Task: estimate the r2SCAN meta-GGA result for tetragonal Al1 Ga1 Ir2 Mn2 Ta2 (P-4m2).
Answer: avg. Bader charge (Ta) 1.34 e, avg. Bader charge (Mn) -0.21 e, avg. Bader charge (Ir) -2.32 e, avg. Bader charge (Ga) 0.37 e and avg. Bader charge (Al) 2.01 e

Task: estimate the r2SCAN+rVV10 result for monoclinic Ba1 Bi2 Pd1 Pt1 (P21/m).
Answer: avg. Bader charge (Ba) 1.30 e, avg. Bader charge (Pd) -0.56 e, avg. Bader charge (Pt) -1.07 e and avg. Bader charge (Bi) 0.17 e

Q: What does r2SCAN meta-GGA give for Cs2CuF6 (I4/mmm)?
A: The avg. Bader charge (Cs) is 0.94 e, the avg. Bader charge (Cu) is 1.81 e and the avg. Bader charge (F) is -0.62 e.

Task: estimate the r2SCAN+rVV10 result for tetragonal Ba2 O1 Te1 (P4/nmm).
Answer: avg. Bader charge (Ba) 1.44 e, avg. Bader charge (O) -1.46 e and avg. Bader charge (Te) -1.42 e